formula  system  method  ²⁷Al quadrupolar coupling constant [MHz]  net unpaired spin inside the atomic Voronoi polyhedron [electrons]
aluminum nitride  Sc–O complex (Sc_{Al}–O_{N}), charge 0, spin 1/2, about C1 symmetry, nucleus: Al with 3 N at 1.89 to 1.92 Å and 1 O at 1.96 Å, 2.94 Å from the atom with the most spin  PBEsol on HSE06 geometries  8.85  0.170